Computed values

HISS + transition-state theory with r²SCAN prefactors run on O vacancy occupied by two H in amorphous In-Ga-Zn oxide with In:Ga:Zn = 10:1:1, mean over sites (remark: a learned potential made the glass; not checked against measurements; in r2SCAN it would probably ionise first at some sites) finished: common logarithm of the jump frequency in s⁻¹ for the lowest-barrier H migration step among metal cations, charge state 0, at 100 °C = -0.7, common logarithm of the jump frequency in s⁻¹ for the lowest-barrier H migration step among metal cations, charge state 0, at 250 °C = 3.2, common logarithm of the jump frequency in s⁻¹ for the lowest-barrier H migration step among metal cations, charge state 0, at 400 °C = 5.3
HISS + transition-state theory with r²SCAN prefactors run on O vacancy occupied by two H in amorphous In-Ga-Zn oxide with In:Ga:Zn = 1:2:1, mean over sites (remark: a learned potential made the glass; not checked against measurements) finished: common logarithm of the jump frequency in s⁻¹ for the lowest-barrier H migration step among metal cations, charge state 0, at 100 °C = 3.1, common logarithm of the jump frequency in s⁻¹ for the lowest-barrier H migration step among metal cations, charge state 0, at 250 °C = 5.8, common logarithm of the jump frequency in s⁻¹ for the lowest-barrier H migration step among metal cations, charge state 0, at 400 °C = 7.4
HISS + transition-state theory with r²SCAN prefactors run on H interstitial in low-density amorphous InGaZnO₄ (5.24 g/cm³), mean over sites (remark: a learned potential made the glass; not checked against measurements) finished: log10 proton hopping rate [s⁻¹], lowest-Ea jump to a neighboring O, charge +1, 100 °C = 3.5, log10 proton hopping rate [s⁻¹], lowest-Ea jump to a neighboring O, charge +1, 250 °C = 6.2, log10 proton hopping rate [s⁻¹], lowest-Ea jump to a neighboring O, charge +1, 400 °C = 7.7
HSE06 + transition-state theory with r²SCAN prefactors run on H interstitial in 2:3:1 (In:Ga:Zn) amorphous In-Ga-Zn oxide, mean over sites (remark: a learned potential made the glass; not checked against measurements; only 13 of 32 sites gave a value; in r2SCAN it would probably ionise first at some sites; a larger cell would probably lower r2SCAN's barrier at some sites) finished: order of magnitude (log10) of the per-second rate of the lowest-barrier hop from H on metal to hydroxyl at 100 °C, charge -1 = -1.0, order of magnitude (log10) of the per-second rate of the lowest-barrier hop from H on metal to hydroxyl at 250 °C, charge -1 = 3.1, order of magnitude (log10) of the per-second rate of the lowest-barrier hop from H on metal to hydroxyl at 400 °C, charge -1 = 5.4
HSE06 + transition-state theory with r²SCAN prefactors run on an O vacancy in amorphous In-Zn oxide (In:Zn = 2:1), mean over sites (remark: a learned potential made the glass; not checked against measurements) finished: log₁₀ Γv (Γv in s⁻¹), minimum-barrier vacancy hop, charge +2, T = 100 °C = 4.5, log₁₀ Γv (Γv in s⁻¹), minimum-barrier vacancy hop, charge +2, T = 250 °C = 7.0, log₁₀ Γv (Γv in s⁻¹), minimum-barrier vacancy hop, charge +2, T = 400 °C = 8.2
DD-PBE0 + transition-state theory with r²SCAN prefactors run on H interstitial in 2:1:3 (In:Ga:Zn) amorphous In-Ga-Zn oxide, mean over sites (remark: a learned potential made the glass; not checked against measurements; in r2SCAN it would probably ionise first at some sites) finished: common logarithm of the jump frequency in s⁻¹ for the lowest-barrier H migration step among metal cations, charge state -1, at 100 °C = 2.9, common logarithm of the jump frequency in s⁻¹ for the lowest-barrier H migration step among metal cations, charge state -1, at 250 °C = 5.9, common logarithm of the jump frequency in s⁻¹ for the lowest-barrier H migration step among metal cations, charge state -1, at 400 °C = 7.6
HISS + transition-state theory with r²SCAN prefactors run on H interstitial in 1:3:2 (In:Ga:Zn) amorphous In-Ga-Zn oxide, mean over sites (remark: a learned potential made the glass; not checked against measurements; in r2SCAN it would probably ionise first at some sites; a larger cell would probably lower r2SCAN's barrier at some sites) finished: order of magnitude (log10) of the per-second rate of the lowest-barrier hop from H on metal to hydroxyl at 100 °C, charge -1 = -2.9, order of magnitude (log10) of the per-second rate of the lowest-barrier hop from H on metal to hydroxyl at 250 °C, charge -1 = 1.6, order of magnitude (log10) of the per-second rate of the lowest-barrier hop from H on metal to hydroxyl at 400 °C, charge -1 = 4.2
HISS + transition-state theory with r²SCAN prefactors run on doubly H-occupied O vacancy in amorphous indium gallium oxide (In/Ga = 2/1), mean over sites (remark: a learned potential made the glass; not checked against measurements; in r2SCAN it would probably ionise first at most sites) finished: common logarithm of the jump frequency in s⁻¹ for the lowest-barrier H migration step among metal cations, charge state 0, at 100 °C = 0.1, common logarithm of the jump frequency in s⁻¹ for the lowest-barrier H migration step among metal cations, charge state 0, at 250 °C = 3.8, common logarithm of the jump frequency in s⁻¹ for the lowest-barrier H migration step among metal cations, charge state 0, at 400 °C = 5.9
HSE06 + transition-state theory with r²SCAN prefactors run on (H₂)_i in a-InZnO (In:Zn = 1:1), mean over sites beside voids (remark: a learned potential made the glass; not checked against measurements) finished: log10 hop frequency per second over the lowest barrier taking H₂ to one H bonded to a metal plus a hydroxyl, charge 0, 100 °C = 7.4, log10 hop frequency per second over the lowest barrier taking H₂ to one H bonded to a metal plus a hydroxyl, charge 0, 250 °C = 8.7, log10 hop frequency per second over the lowest barrier taking H₂ to one H bonded to a metal plus a hydroxyl, charge 0, 400 °C = 9.4
HSE06 (relaxed in HSE06) + transition-state theory with r²SCAN prefactors run on oxygen vacancy (V_O) in amorphous gallium zinc oxide with Ga:Zn = 5:1, mean over sites (remark: a learned potential made the glass; not checked against measurements) finished: log₁₀ Γv (Γv in s⁻¹), minimum-barrier vacancy hop, charge +2, T = 100 °C = 3.0, log₁₀ Γv (Γv in s⁻¹), minimum-barrier vacancy hop, charge +2, T = 250 °C = 5.9, log₁₀ Γv (Γv in s⁻¹), minimum-barrier vacancy hop, charge +2, T = 400 °C = 7.5
HISS + transition-state theory with r²SCAN prefactors run on (H₂)_i in a-InGaO (In:Ga = 3:1), mean over sites beside voids (remark: a learned potential made the glass; not checked against measurements) finished: log10 hop frequency per second over the lowest barrier taking H₂ to one H bonded to a metal plus a hydroxyl, charge 0, 100 °C = 3.9, log10 hop frequency per second over the lowest barrier taking H₂ to one H bonded to a metal plus a hydroxyl, charge 0, 250 °C = 6.4, log10 hop frequency per second over the lowest barrier taking H₂ to one H bonded to a metal plus a hydroxyl, charge 0, 400 °C = 7.7
HISS + transition-state theory with r²SCAN prefactors run on hydrogen-occupied oxygen vacancy (one H) in a-In-Ga-Zn-O, metal atomic ratio In:Ga:Zn = 2:1:1, mean over sites (remark: a learned potential made the glass; not checked against measurements) finished: common logarithm of the jump frequency in s⁻¹ for the lowest-barrier H migration step among metal cations, charge state +1, at 100 °C = -11.6, common logarithm of the jump frequency in s⁻¹ for the lowest-barrier H migration step among metal cations, charge state +1, at 250 °C = -4.5, common logarithm of the jump frequency in s⁻¹ for the lowest-barrier H migration step among metal cations, charge state +1, at 400 °C = -0.6